First-principles data

Formula	Symmetry	Case	Functional	Result
LiNbO2	P63/mmc	(10-11) surface, ending in half a plane of Li over Nb	r2SCAN	outward shift δz of outer Li atoms with respect to mid-slab -0.40 Å
hexagonal UCo4B	P6/mmm, hexagonal	(10-12) surface plane, Co-terminated, with CoB beneath	r2SCAN	outward shift δz of outer Co atoms with respect to mid-slab -0.10 Å
orthorhombic scandium(III) selenide	Fddd, orthorhombic	(010) surface plane, Sc2Se3-terminated, with Sc2Se3 beneath	r2SCAN	outward shift δz of outer Sc atoms with respect to mid-slab -0.16 Å
monoclinic scandium(III) sulfide	C2/m, monoclinic	(10-1) surface plane, Sc2S3-terminated, with Sc2S3 beneath	r2SCAN	outward shift δz of outer Sc atoms with respect to mid-slab -0.14 Å
monazite-type yttrium phosphate	-	(010) surface plane, terminated by a half layer of O, with O beneath	r2SCAN	outward shift δz of outer O atoms with respect to mid-slab -0.17 Å
NaBS2	R-3c	(11-20) surface, ending in Na (out of Na2S) over NaS (out of Na2S) and S	r2SCAN	outward shift δz of outer Na atoms with respect to mid-slab -0.50 Å
triclinic C26H28CdN4O8	P-1, triclinic	(010) surface plane, H-terminated, with a half layer of H, CH, C2ON, CH (out of CH2), H (out of CH2), C, C, C, C, H, a half layer of H, CN and H beneath	r²SCAN+rVV10	outward shift δz of outer H atoms with respect to mid-slab 0.07 Å
NdPt	Pnma	(001) surface, ending in NdPt over NdPt	r2SCAN	outward shift δz of outer Pt atoms with respect to mid-slab -0.21 Å; outward shift δz of outer Nd atoms with respect to mid-slab -0.10 Å
monoclinic KOH·4H2O	P21/c, monoclinic	(11-1) surface plane, terminated by a half layer of O2H2, with 2 H beneath	r²SCAN+rVV10	outward shift δz of outer H atoms with respect to mid-slab -0.45 Å; outward shift δz of outer O atoms with respect to mid-slab -0.12 Å
orthorhombic Sc4GeTe3	Cmmm, orthorhombic	(201) surface plane, Sc-terminated, with Sc2GeTe3 beneath	r2SCAN	outward shift δz of outer Sc atoms with respect to mid-slab -0.39 Å
rutile (titanium dioxide)	-	(100) surface plane, O-terminated, with Ti beneath	r2SCAN	outward shift δz of outer O atoms with respect to mid-slab 0.05 Å
hexagonal LaIr5	P6/mmm, hexagonal	(0001) surface plane, terminated by a half layer of LaIr2, with 3 Ir beneath	r2SCAN	outward shift δz of outer La atoms with respect to mid-slab -0.45 Å; outward shift δz of outer Ir atoms with respect to mid-slab -0.07 Å
L12 ScPt3	Pm-3m	(100) surface, ending in half a plane of Pt over ScPt	r2SCAN	outward shift δz of outer Pt atoms with respect to mid-slab -0.23 Å
cubic Ca6InO8	Fm-3m, cubic	(111) surface plane, terminated by a half layer of Ca, with O beneath	r2SCAN	outward shift δz of outer Ca atoms with respect to mid-slab -0.30 Å
orthorhombic SrMn3(PO4)3	Imma, orthorhombic	(011) surface plane, terminated by a half layer of MnO4, with 2 Mn beneath	r²SCAN+U	outward shift δz of outer Mn atoms with respect to mid-slab -0.40 Å
monoclinic V2P5O16	P2/c, monoclinic	(010) surface plane, terminated by 2 O, with 2 O beneath	r2SCAN	outward shift δz of outer O atoms with respect to mid-slab 0.02 Å
monoclinic BaCuS3	P21, monoclinic	(100) surface plane, Cu-terminated, with 2 S beneath	r²SCAN+rVV10	outward shift δz of outer Cu atoms with respect to mid-slab -0.93 Å
AgSnVO5	C2/c	(11-2) surface, ending in O over O and AgVO	r2SCAN	outward shift δz of outer O atoms with respect to mid-slab 0.22 Å
monoclinic Cu5Zn2Ga2	C2/m, monoclinic	(010) surface plane, Cu5Zn2Ga2-terminated, with Cu5Zn2Ga2 beneath	r2SCAN	outward shift δz of outer Ga atoms with respect to mid-slab 0.16 Å; outward shift δz of outer Zn atoms with respect to mid-slab -0.03 Å
orthorhombic TbWC2	Pnma, orthorhombic	(001) surface plane, C-terminated, with W beneath	r2SCAN	outward shift δz of outer C atoms with respect to mid-slab -0.24 Å
Sr9Cu2Zn4O14	C2/m	(20-1) surface, ending in half a plane of Sr over SrZn	r2SCAN	outward shift δz of outer Sr atoms with respect to mid-slab -0.23 Å
trigonal Zr3C2N	P-3m1, trigonal	(10-12) surface plane, Zr3C2N-terminated, with Zr3C2N beneath	r2SCAN	outward shift δz of outer C atoms with respect to mid-slab -0.02 Å; outward shift δz of outer Zr atoms with respect to mid-slab -0.11 Å; outward shift δz of outer N atoms with respect to mid-slab -0.07 Å
CaLaPtCu	Amm2	(100) surface, ending in half a plane of CaPt over LaCu	r2SCAN	outward shift δz of outer Ca atoms with respect to mid-slab -0.02 Å; outward shift δz of outer Pt atoms with respect to mid-slab -0.28 Å
calcite-type VBO3	R-3c	(10-14) surface, ending in O over VBO	r²SCAN+U	outward shift δz of outer O atoms with respect to mid-slab -0.05 Å
trigonal BaLaZn2Ge2	P-3m1, trigonal	(10-10) surface plane, terminated by a half layer of BaLa, with ZnGe beneath	r2SCAN	outward shift δz of outer Ba atoms with respect to mid-slab -0.02 Å; outward shift δz of outer La atoms with respect to mid-slab -0.16 Å
tetragonal TbRhIn5	P4/mmm, tetragonal	(100) surface plane, terminated by a half layer of In, with TbRhIn2 beneath	r2SCAN	outward shift δz of outer In atoms with respect to mid-slab 0.00 Å
orthorhombic Ga2V3O8	Cmce, orthorhombic	(010) surface plane, O-terminated, with V beneath	r2SCAN	outward shift δz of outer O atoms with respect to mid-slab -0.06 Å
hexagonal YHg2	P6/mmm, hexagonal	(10-11) surface plane, Hg-terminated, with Y beneath	r2SCAN	outward shift δz of outer Hg atoms with respect to mid-slab -0.09 Å
cubic Laves phase SrAl2	-	(111) surface plane, terminated by a half layer of Al, with Sr beneath	r2SCAN	outward shift δz of outer Al atoms with respect to mid-slab -0.47 Å
orthorhombic Hf3BN2	Immm, orthorhombic	(001) surface plane, HfN-terminated, with HfB beneath	r2SCAN	outward shift δz of outer N atoms with respect to mid-slab -0.14 Å; outward shift δz of outer Hf atoms with respect to mid-slab -0.09 Å
tetragonal V2Pd3	I4/mmm, tetragonal	(103) surface plane, Pd-terminated, with V, Pd and V beneath	r2SCAN	outward shift δz of outer Pd atoms with respect to mid-slab -0.01 Å
hexagonal Y3CuSnS7	P63, hexagonal	(11-20) surface plane, terminated by a half layer of Cu2Sn2S2, with YS2 beneath	r2SCAN	outward shift δz of outer Cu atoms with respect to mid-slab -0.77 Å; outward shift δz of outer Sn atoms with respect to mid-slab -0.63 Å; outward shift δz of outer S atoms with respect to mid-slab 0.17 Å